Compound & Space group & Method & Remark & Result \\
\hline
Sc$_{2}$FeAl & P4/mmm, tetragonal & r2SCAN & - & volume scaling exponent of the magnetic moment 1.41; bulk modulus −V(∂P/∂V) 76.0 GPa \\
CaMn$_{2}$P$_{2}$ & I4/mmm, tetragonal & r2SCAN & elastically unstable & crystallographic density D$_{x}$ 3.85 g/cm³ \\